Calculated properties

clean cubic TaN(100) in a distorted geometry, O atom (bonded to O, and to Ta of the surface; one of 2 alike) of intact adsorbed O2, surface coverage 0.65 nm⁻² by r²SCAN ΔSCF on r²SCAN+rVV10 geometries (remark: not checked against measurements; the thin slab distorts; the surface is metastable, as it has a lower form; the slab is probably too thin, so it may be 0.4 eV off; at best metastable, as a reacted form is lower) → ΔE_B(O 1s) relative to O bound to 2 H in H2O(g), with the adsorbate-free work function φ added to the Fermi-referenced E_B -5.73 eV, initial-state (IS) shift of the O 1s core-electron binding energy from that of O attached to 2 H in gaseous H2O, corrected by adding the adsorbate-free surface's work function 0.29 eV, screening contribution to the O 1s binding energy shift with respect to O bound to 2 H in gaseous H2O, with the work function of the adsorbate-free surface added -6.02 eV
wurtzite AlN doped with 8.33% In on the cation sites, (0001) film, biaxial strain ε = +1%, one quasi-random cation arrangement in an Al44In4N48 cell by r2SCAN (remark: not checked against measurements) → open-circuit longitudinal sound velocity along the c axis 10.09 km/s
wurtzite AlN doped with 16.7% Sc on the cation sites, (0001) film, biaxial strain ε = 0%, one quasi-random cation arrangement in an Al40Sc8N48 cell by r2SCAN (remark: not checked against measurements) → static relative permittivity ε_r normal to c at constant strain 8.64, static dielectric constant along c at fixed strain 10.94
neutral Nb atom interacting with a neutral Sn atom in vacuum, zero of energy at infinitely separated atoms, lowest electronic state obtained by scalar-relativistic Hartree-Fock (remark: not checked against measurements) → V(r = 1.4 Å) 51.51 eV, V(r = 1.5 Å) 35.32 eV, V(r = 1.6 Å) 24.36 eV, V(r = 1.8 Å) 11.31 eV, V(r = 2 Å) 4.855 eV, V(r = 2.2 Å) 1.782 eV